DFT results

CsCdInCl6 [P312] by DFT-r2SCAN (remark: doubtful) => harmonic mean of the directional hole effective masses 8.604 m0
Nb2MoAl12 [Cm] by DFT-PBEsol => volume per atom 16.5 Å^3/atom
K2WCl4I2 [I4/mmm] by vdW-DF3-opt2 => heat of formation -1.32 eV atom⁻¹
PtAg3 [Pm-3m] by DFT-r2SCAN => longitudinal acoustic velocity (polycrystalline average) 3.811 km/s, S-wave velocity of the polycrystalline material 1.729 km/s, elastic-constant Debye temperature T_D 227.4 K
Y2Ni8SiGe [Immm], -1% equibiaxial strain in (001) by DFT-r2SCAN => first-shell Ni bond distance (max.) 2.884 Å, lattice strain perpendicular to the (001) planes 0.797 %
W2FePt9 [P4/mmm] by DFT-r2SCAN => incompressibility 273 GPa
Li2GeBr4 [I4/mmm] by rev-vdW-DF2 => heat of formation -1.14 eV atom⁻¹
CaB2S4 [I4/m] by AFQMC => cohesion energy 4.734 eV atom⁻¹
KAlSe2 [I4/mcm], +1.2% biaxial strain in the (001) plane by B3LYP => calculated smallest valence-to-conduction band gap at the same k-point 4.381 eV, median energy of optical transitions 7.422 eV
Sn3Te4 [R-3m] by DFT-r2SCAN (remark: doubtful: it includes the strain energy of another functional's geometry) => heat of formation -0.21 eV atom⁻¹
FeCo4Ni2 [R3m] by MEAM (force field) (remark: doubtful: the cell isn't fully relaxed) => isotropic shear modulus μ (Hill approximation) 90.90 GPa, VRH Young's modulus 239.6 GPa, elastic constant C11 334.0 GPa, elastic constant C12 146.3 GPa, elastic constant C13 162.2 GPa, elastic constant C33 370.3 GPa
CdZnTiSe4 [I-4] by DFT-r2SCAN (remark: doubtful) => effective mass of electrons 0.69 m0